Task: estimate the DFT-HSE06 result for polar orthorhombic (Pca21) Hf0.5Zr0.5O2 with La on 3.12% of the cation sites and Ta on 3.12% of the cation sites (fully relaxed (zero stress), one Hf15Zr15LaTaO64 SQS realization, single ferroelectric domain, Voigt axes 1 ∥ long lattice vector and 3 ∥ P counted from fluorite) (remark: not checked against measurements).
Answer: piezoelectric constant e33 -1.47 C/m², piezoelectric constant e31 -2.25 C/m², piezoelectric constant e32 -1.61 C/m², piezoelectric constant e15 -0.35 C/m² and piezoelectric constant e24 0.60 C/m²

Task: estimate the DFT-r2SCAN result for wurtzite-structure AlN with 41.7% of its cation sites occupied by Sc (zero pressure, one Al28Sc20N48 SQS, single-domain state) (remark: functionals disagree widely).
Answer: piezoelectric constant e33 2.69 C/m²

Task: estimate the DFT-PBEsol result for gadolinium-doped Hf0.5Zr0.5O2 in the polar Pca2_1 phase, Gd on 6.25% of cation sites with compensating V_O on 1.56% of O sites (biaxially strained (+2%) (111) film, one Hf15Zr15Gd2O63 special quasi-random supercell, monodomain state, direction 1 the long axis and direction 3 the polar axis, with P measured from fluorite) (remark: not checked against measurements).
Answer: piezoelectric constant e33 -1.36 C/m², piezoelectric constant e31 -2.17 C/m², piezoelectric constant e32 -1.88 C/m², piezoelectric constant e15 -0.34 C/m² and piezoelectric constant e24 0.75 C/m²

Q: What does r2SCAN+rVV10 give for wurtzite-type ZnO with lithium substituted on 4.17% and aluminum on 4.17% of the cation sites (zero pressure, one Zn44Li2Al2O48 SQS, single-domain state) (remark: not checked against measurements)?
A: The piezoelectric constant e33 is 1.31 C/m², the piezoelectric constant e31 is -0.66 C/m², the piezoelectric constant e15 is -0.51 C/m² and the piezoelectric constant e31,f of a clamped film is -1.34 C/m².

Task: estimate the DFT-PBEsol result for Hf0.5Zr0.5O2:Si (Pca2₁, Si on 9.38% of cation sites) (fully relaxed (zero stress), one Zr15Hf14Si3O64 SQS realization, single ferroelectric domain, Voigt axes 1 ∥ long lattice vector and 3 ∥ P counted from fluorite) (remark: not checked against measurements; functionals disagree widely).
Answer: piezoelectric constant e33 -2.70 C/m²

Task: estimate the DFT-r2SCAN result for wurtzite-structure AlN with 33.3% of its cation sites occupied by Y ((0001) film, -3% biaxial strain, one Al32Y16N48 SQS, single-domain) (remark: not checked against measurements).
Answer: piezoelectric constant e33 1.28 C/m², piezoelectric constant e31 -0.93 C/m², piezoelectric constant e15 -0.76 C/m² and piezoelectric constant e31,f of a clamped film -1.53 C/m²

Q: What does DFT-r2SCAN give for polar orthorhombic (Pca21) Hf0.5Zr0.5O2 with Sc on 12.5% of the cation sites and compensating vacancies on 3.12% of the O sites ((001) film at +2% biaxial strain, one quasi-random Hf14Zr14Sc4O62 cell, single domain, axis 1 the long one and 3 along the polarization as counted from fluorite) (remark: not checked against measurements; the polar phase is strongly distorted)?
A: The piezoelectric constant e33 is -1.50 C/m², the piezoelectric constant e31 is -2.39 C/m², the piezoelectric constant e32 is -1.75 C/m², the piezoelectric constant e15 is -0.32 C/m² and the piezoelectric constant e24 is 0.48 C/m².

Q: What does DFT-r2SCAN give for wurtzite-structure GaN with 8.33% of its cation sites occupied by Lu ((0001) film, -3% biaxial strain, one Ga44Lu4N48 SQS, single-domain) (remark: not checked against measurements)?
A: The piezoelectric constant e33 is 0.44 C/m², the piezoelectric constant e31 is -0.66 C/m², the piezoelectric constant e15 is -0.45 C/m² and the piezoelectric constant e31,f of a clamped film is -0.79 C/m².

Task: estimate the DFT (LDA) result for wurtzite AlN with Zn on 6.25% of the cation sites and W on 2.08% of the cation sites (stress-free, one quasi-random Al44Zn3WN48 cell, single domain) (remark: not checked against measurements).
Answer: piezoelectric constant e33 1.72 C/m², piezoelectric constant e31 -0.67 C/m², piezoelectric constant e15 -0.34 C/m² and piezoelectric constant e31,f of a clamped film -1.25 C/m²

Q: What does r2SCAN+rVV10 give for wurtzite-structure BeO with 4.17% of its cation sites occupied by Zn (zero pressure, one Be46Zn2O48 SQS, single-domain state) (remark: not checked against measurements)?
A: The piezoelectric constant e33 is 0.34 C/m², the piezoelectric constant e31 is -0.21 C/m², the piezoelectric constant e15 is -0.08 C/m² and the piezoelectric constant e31,f of a clamped film is -0.27 C/m².

Q: What does r2SCAN+rVV10 give for wurtzite-structure GaN with 16.7% of its cation sites occupied by In (zero pressure, one Ga40In8N48 SQS, single-domain state) (remark: not checked against measurements)?
A: The piezoelectric constant e33 is 0.89 C/m², the piezoelectric constant e31 is -0.48 C/m², the piezoelectric constant e15 is -0.34 C/m² and the piezoelectric constant e31,f of a clamped film is -0.73 C/m².

Q: What does DFT-r2SCAN give for wurtzite AlN with Gd on 8.33% of the cation sites (stress-free, one quasi-random Al44Gd4N48 cell, single domain) (remark: not checked against measurements)?
A: The piezoelectric constant e33 is 1.56 C/m², the piezoelectric constant e31 is -0.61 C/m², the piezoelectric constant e15 is -0.33 C/m² and the piezoelectric constant e31,f of a clamped film is -1.14 C/m².

Q: What does r2SCAN+rVV10 give for wurtzite-type AlN with magnesium substituted on 16.7% and zirconium on 16.7% of the cation sites ((0001) film, +2% biaxial strain, one Al32Mg8Zr8N48 SQS, single-domain) (remark: not checked against measurements)?
A: The piezoelectric constant e33 is 3.04 C/m², the piezoelectric constant e31 is -0.63 C/m², the piezoelectric constant e15 is -0.16 C/m² and the piezoelectric constant e31,f of a clamped film is -2.60 C/m².

Q: What does r2SCAN+rVV10 give for barium-doped ZrO2 in the polar Pca2_1 phase, Ba on 3.12% of cation sites with compensating V_O on 1.56% of O sites (biaxially strained (+2%) (001) film, one Zr31BaO63 special quasi-random supercell, monodomain state, direction 1 the long axis and direction 3 the polar axis, with P measured from fluorite) (remark: not checked against measurements)?
A: The piezoelectric constant e33 is -2.18 C/m², the piezoelectric constant e31 is -3.03 C/m², the piezoelectric constant e32 is -2.41 C/m², the piezoelectric constant e15 is -0.59 C/m² and the piezoelectric constant e24 is 0.47 C/m².

Task: estimate the DFT-HSE06 result for cobalt-doped Hf0.5Zr0.5O2 in the polar Pca2_1 phase, Co on 9.38% of cation sites with compensating V_O on 4.69% of O sites (fully relaxed (zero stress), one Zr15Hf14Co3O61 SQS realization, single ferroelectric domain, Voigt axes 1 ∥ long lattice vector and 3 ∥ P counted from fluorite) (remark: not checked against measurements).
Answer: piezoelectric constant e33 -0.68 C/m², piezoelectric constant e31 -0.05 C/m², piezoelectric constant e32 -0.92 C/m², piezoelectric constant e15 0.20 C/m² and piezoelectric constant e24 0.85 C/m²

Q: What does DFT (LDA) give for polar orthorhombic (Pca21) ZrO2 ((101) film at -3% biaxial strain, single domain, axis 1 the long one and 3 along the polarization as counted from fluorite) (remark: not checked against measurements)?
A: The piezoelectric constant e33 is -2.47 C/m², the piezoelectric constant e31 is -1.11 C/m², the piezoelectric constant e32 is -2.52 C/m², the piezoelectric constant e15 is -0.17 C/m² and the piezoelectric constant e24 is 0.73 C/m².